Calculated properties

When the (1 0 3) facet of Ti2MnNiGeSi [Pmn21] is calculated with r2SCAN+rVV10, the surface formation energy is 2.25 J/m2.